First-principles data

At the MACE-MPA-0 (machine-learned potential) level, Y2AgO4 (space group I4/mmm) shows a lowest optical-branch frequency at the BZ center (negative for an imaginary mode) of -129.4 cm-1.
According to DFT-PBE, Fe3Pt2Ni3 (space group Pmmm) (ε_biax = -0.5% in the (010) plane) has a near-Fermi-level density of states (DOS, window half-width ≈ 0.2 eV) of 0.648 states/eV per atom, a spin polarization around the Fermi energy of -44.91 % and a maximum local spin moment of 2.930 Bohr magnetons.
According to MACE-MPA-0 (machine-learned potential), Ni3Ag3Sn2 (space group P4mm) (under 6 GPa pressure) has a volume of 15.3 Å^3/atom.
At the DFT (LDA) level, Cr2OSI2 (space group Pmm2) shows a volume of 21.8 Å^3/atom.